DFT results

Crystal	Symmetry	System	Method	Remark	Result
amorphous In-Ga oxide (In:Ga = 1:5)	-	O atom (of a hydroxyl; neighbours Ga at 1.88 Å (which has 4 O), Ga at 1.89 Å (5 O); H at 1.043 Å; 1.04 Å from the defect) at interstitial H (charge +1; as a hydroxyl; nearest metals Ga at 2.3 Å, Ga at 2.6 Å, Ga at 2.8 Å, Ga at 2.8 Å and Ga at 2.8 Å)	LAK ΔSCF on r2SCAN geometries	a learned potential made the glass; without the cell's charged background, about 0.2 eV higher per unit of positive charge	core-level O 1s binding-energy shift (relative to its element's mean in the defect-free film) 1.56 eV
the reaction Ir(MeCp)* + H* → Ir* + MeCpH* on Ir(100)	-	MeCpH: 1-methylcyclopentadiene	RPBE//rev-vdW-DF2	only an estimate, as no saddle converged	activation barrier from the separately adsorbed reactants 2.64 eV
OSG (SiCOH) with one methyl group per Si atom (modeled as Si22C22O33H66)	-	reaction Si-O + H2S → Si-SH + H-O of one molecule with one Si-O bond, at one 1.65 Å bond picked for a low product, with the attacked Si bonded to 3 O and 1 C, and the leaving O to 2 Si at an angle of 128° to the bond	r2SCAN+rVV10	barely checked against measurements; the glass is a bond-switching model; probably about 0.2 eV too low, to judge by coupled cluster on molecules	transition-state energy (relative to the free gas and the empty glass) 1.69 eV; activation barrier (from the molecule's lowest state beside the bond) 1.93 eV
second transition state in the aqueous cleavage of the Sn-O bond of Sn(CH3)(OH)2-OSn(OH)2CH3 (a cluster model of a tin-oxo resist) by Cl⁻	-	3 further explicit waters, etchant at 1 mol/L, a path on which the metal first binds the new group; at this point: Sn-O breaks	B3LYP-D4/C-PCM	-	magnitude of the imaginary frequency 76 cm-1
calcium fluoride	Fm-3m	(V_F–Y_Ca) defect complex, charge 0, atom: Ca with 7 F at 2.36 to 2.44 Å, 2.3 Å from the defect	r2SCAN meta-GGA	-	Bader charge of Ca (ground state) 1.59 e
rutile TiO2	P42/mnm	Zn on Ti's site, charge -1, spin 1/2, about Cs symmetry, nucleus: Zn with 6 O at 2.05 to 2.11 Å, part of the defect, 2.11 Å from the atom with the most spin	PBEsol on HSE06 geometries	this charge is never the stable one; the isotropic part lacks core polarization	isotropic ⁶⁷Zn hyperfine coupling a -10.3 MHz; axial ⁶⁷Zn hyperfine coupling b (A∥ = a + 2b) -0.57 MHz
near-interface Ga-O bond (regular, non-defective) in SiO2 on polar-face GaN	-	0.0 Å into the GaN from interface 1, the Ga face, (0001), of GaN against SiO2, total charge 0, reaction: Ga-O + H2 → Ga-H + H-O	r2SCAN meta-GGA	one path at one site in one model; an end point may not be fully relaxed; not checked against measurements	energy of the initial state relative to the neutral site alone and H2 in the gas -0.03 eV; energy of the transition state relative to the neutral site alone and H2 in the gas 0.08 eV; energy of the final state relative to the neutral site alone and H2 in the gas -0.86 eV
sinoite (disilicon dinitride oxide)	-	(O_N–Al_Si) defect complex, charge +1, spin 1/2, about C1 symmetry, nucleus: O with 2 Si at 1.60 to 1.64 Å, 2.65 Å from the atom with the most spin	PBEsol on HSE06 geometries	-	isotropic ¹⁷O hyperfine coupling a -5.49 MHz; axial ¹⁷O hyperfine coupling b (A∥ = a + 2b) -4.65 MHz; quadrupole coupling eQVzz/h of ¹⁷O -4.61 MHz; net spin on the atom (in its Voronoi cell) 0.026 electrons
amorphous Ga-Zn oxide (Ga:Zn = 5:1)	-	O atom (bonded to 3 Ga at 1.83 to 2.06 Å), defect-free, quenched sample 7	LAK on r2SCAN geometries	such values missed their lab check; a learned potential made the glass	quadrupole coupling C_Q of ¹⁷O 4.61 MHz
adsorbate-free wurtzite-structure ZnO(10-10)	-	ordered monolayer of the amine C6H7N (R-NH2 → RNH2*, R = phenyl), 3.98 molecules per nm², 2 per cell	rev-vdW-DF2	this kind of calculation missed its lab check	monolayer thickness (from the uncoated surface's top atom to the molecules', not counting H) 5.0 Å
amorphous 3:1:1 indium-gallium-zinc oxide	-	O atom (bonded to 3 In and 1 Zn; 3.71 Å from the defect) at an O vacancy (charge +2; the missing O was bonded to 4 In; nearest metals In at 2.2 Å, In at 2.5 Å, In at 2.6 Å, In at 2.7 Å and In at 3.1 Å)	HSE06 on r2SCAN geometries	such values missed their lab check; a learned potential made the glass	quadrupole coupling C_Q of ¹⁷O -2.32 MHz
the reaction Rh(acac)(cod)* → Rh(acac)* + cod* on Rh(111) precovered with 1.3 acac per nm²	-	1.57 nm² cell, acac: acetylacetonate, cod: 1,5-cyclooctadiene	rev-vdW-DF2	this method missed its lab check on clean surfaces' barriers	activation barrier from the adsorbed reactant 2.28 eV; energy of the transition state relative to the gas-phase reactant -0.08 eV
Zn0.67Mg0.33O, layered hexagonal, buckling suppressed by constraint, Al dopant on 8.33% and compensating V_cation on 4.17% of cation sites	-	stress-free, one quasi-random Zn26Mg16Al4O48 cell	r2SCAN+rVV10	not checked against measurements	energy relative to the wurtzite phase 3.9 meV per formula unit
CH3CH2CH3* → CH3CHCH3* + H* on W(110)	-	-	RPBE//rev-vdW-DF2	-	energy of the transition state relative to the gas-phase reactant 1.10 eV
hydroxylated (-111) facet of m-HfO2 bearing 2.3 terminal and 2.3 bridging OH groups plus 2.3 adsorbed H2O per nm²	-	C atom (in C4H12NSi; bonded to 2 H, N and C; C-N 1.50 Å, C-C 1.53 Å) of the adsorbed product of the step O-H* + SiH2(NEt2)2 → O-SiH2(NEt2)* + HNEt2, coverage 0.76 per nm²	r2SCAN ΔSCF on r2SCAN+rVV10 geometries	not checked against measurements; the product may have lower forms	core-level C 1s binding-energy shift (relative to C bonded to 2 H, N and C in gaseous SiH2(NEt2)2) -0.94 eV; initial-state part of the C 1s shift (relative to C bonded to 2 H, N and C in gaseous SiH2(NEt2)2) 0.21 eV; final-state (screening) part of the C 1s shift (relative to C bonded to 2 H, N and C in gaseous SiH2(NEt2)2) -1.15 eV
wet-etch step in which aqueous OH⁻ with N(CH3)4⁺ cleaves the Ge-Ge bond of GeH(GeH3)(OH)-GeH3 (cluster model of Ge)	-	3 further explicit waters, etchant at 1 mol/L, its parts already together, associative path	LC-ωPBE-D3(BJ)/SMD//B3LYP-D4	this method missed its lab check; the change with temperature is unreliable; ωB97M-V's barriers for Ge and SiGe are far above those from measured etch rates	log10 of the Eyring rate per bond in s⁻¹ (80 °C, 1 mol/L of preassociated etchant) 0.3
In-Zn-O in the amorphous phase (In:Zn at. ratio 1:5)	-	O atom (bonded to 2 In and 2 Zn at 1.90 to 2.24 Å), defect-free, quenched sample 5	LAK on r2SCAN geometries	such values missed their lab check; a learned potential made the glass	quadrupole coupling C_Q of ¹⁷O 2.43 MHz
AbBcBbA BcCaCcB to AbBcBbA CaAbAaC sliding transition of a parallel MoGe2N4 bilayer	-	sites lettered from the bottom, anions in capitals	DFT-LDA	not checked against measurements; the LDA lacks long-range dispersion	interlayer binding energy 10.07 meV/Å²
β-Si3N4(0001) surface with 6.0 NH2 and 6.0 NH groups per nm²	-	Cl atom (in a molecule with no bond to the surface; bonded to Cl) of intact adsorbed Cl2, coverage 0.67 per nm²	r2SCAN on r2SCAN+rVV10 geometries	-	Bader charge of Cl (ground state) -0.31 e
ZnInGaO4	R3m	Ca on Ga's site	DD-RSH-CAM	-	displacement of the Ca atom from the lattice site (charge +1) 0.18 Å
Ga2O3 in the amorphous state	-	O atom (neighbours Ga at 1.89 Å (which has 4 O), Ga at 1.91 Å (4 O), Ga at 2.01 Å (5 O); 1.68 Å from the defect) at an O vacancy (charge +2; the missing O was bonded to 3 Ga; nearest metals Ga at 1.6 Å, Ga at 2.0 Å, Ga at 2.1 Å, Ga at 3.6 Å and Ga at 3.6 Å)	HSE06 on r2SCAN geometries	such values missed their lab check; a learned potential made the glass; includes a lasting rearrangement of the glass	quadrupole coupling C_Q of ¹⁷O 6.59 MHz; field-gradient asymmetry η 0.37
an extra He atom in amorphous WN	-	in one cell, at the highest saddle of the easiest endless path, with nearby atoms W 1.76, N 1.79, N 2.05 Å away, without zero-point energy	RPBE on rescaled r2SCAN geometries	not checked against measurements; for H in metallic glasses such barriers are mostly above the measured ones; a learned potential made the glass	activation energy of permeation (per atom, from He gas) 4.22 eV; activation energy of diffusion 3.14 eV
zinc-blende GaAs	F-43m	As on Ga's site next to Mg on Ga's site, charge -1, atom: As with 4 As at 2.50 to 2.62 Å, part of the defect	r2SCAN ΔSCF	such values missed their lab check; one k-point can split like atoms by about 0.3 eV	core-level As 3d binding-energy shift (relative to the perfect crystal) 0.53 eV; initial-state part of the As 3d shift (relative to the perfect crystal) 0.66 eV; final-state (screening) part of the As 3d shift (relative to the perfect crystal) -0.13 eV
clean RuO2(110) surface	-	ordered monolayer of the alcohol C12H26O (R-OH → RO* + H*, R = dodecyl, H* on a surface anion), 2.55 molecules per nm², 1 per cell	BEEF-vdW on rev-vdW-DF2 geometries	this kind of calculation missed its lab check; r2SCAN+rVV10's magnetism here may be an artefact; such changes were mostly too negative; without spin, though the layer may be magnetic	change in work function on coating -0.74 eV
an O vacancy with added H near the interface of Al2O3 on GaN(0001)	-	2.7 Å into the amorphous Al2O3 from interface 1, the Ga face, (0001), of GaN against Al2O3	HSE06 hybrid DFT	one site in one model	net spin moment (charge state +1) 0.00 μB; length of the H atom's shortest bond, to Al (charge state +1) 1.654 Å; intrinsic atomic orbital (IAO) charge of the H atom (charge state +1) -0.25 e
HZO	Pc	(N_O–F_O) defect complex, polar orthorhombic phase, Hf and Zr in alternate (001) planes, charge -1, spin 1/2, on the O site with 1 Hf and 2 Zr at a mean 2.11 Å and the O site with 2 Hf and 2 Zr at a mean 2.19 Å, about C1 symmetry, nucleus: Zr with 7 O at 2.08 to 2.21 Å, 3.31 Å from the atom with the most spin	DD-PBE0 on HSE06 geometries	hardly checked against measurements for such a metal; the orbital term is left out, and may be large; the isotropic part lacks core polarization	axial ⁹¹Zr hyperfine coupling b (A∥ = a + 2b) -3.70 MHz
In2O3 in the amorphous state	-	In atom (bonded to 6 O; 2.53 Å from the defect) at interstitial H (charge -1; as H on metal; nearest metals In at 2.1 Å, In at 2.2 Å, In at 2.4 Å, In at 2.5 Å and In at 3.2 Å)	HSE06 on r2SCAN geometries	such values missed their lab check, which had only other elements; a learned potential made the glass; usually not the lowest form at this charge; includes a lasting rearrangement of the glass	quadrupole coupling C_Q of ¹¹⁵In -329 MHz
wurtzite GaN	P63mc	Be on Ga's site next to interstitial Be, charge +1, Cs symmetry, local vibrational mode: the 2nd highest of 10	RPBE at r2SCAN's lattice	-	harmonic wavenumber 812 cm-1
single Ta-for-Si substitution 0.5 Å deep in the Si/Ti-terminated C54-TiSi2(131) slab	-	axes a < b < c	rev-vdW-DF2	this method missed its lab check on pure metals	substitution energy (Ta taken from solid Ta, Si returned to solid Si) 0.58 eV; segregation energy (from the like site 4.6 Å deep, negative if this site is favored) -0.95 eV
m-zirconia	-	(Si_Zr–Cl_O) defect complex, charge 0, spin 1/2, on the O site with 3 Zr at a mean 2.09 Å, about C1 symmetry, nucleus: Zr with 7 O at 2.05 to 2.31 Å, 3.3 Å from the atom with the most spin	DD-PBE0 on HSE06 geometries	hardly checked against measurements for such a metal; this charge is never the stable one; the orbital term is left out, and may be large; the isotropic part lacks core polarization	axial ⁹¹Zr hyperfine coupling b (A∥ = a + 2b) -1.23 MHz
single Ag adatom on 1.5%-biaxially-tensile-strained graphene	-	-	r2SCAN+rVV10	this method missed its lab check on barriers	hopping diffusion barrier in the easiest direction 0.001 eV
Cu diffusion along the coincidence interface of Ru(0001) with TiN(001)	-	matched at 16:11 surface cells, rotated by 4.3°, TiN strained by 3.1% and -0.2%	r2SCAN meta-GGA	this method missed its lab check; an idealized interface	activation energy including any defect formation (along [2-1-10]) 3.31 eV; activation energy including any defect formation (along [01-10]) 3.31 eV; activation energy in the easiest direction minus the bulk's -1.44 eV; activation energy in the easiest direction minus the bulk's, plus the segregation energy -2.75 eV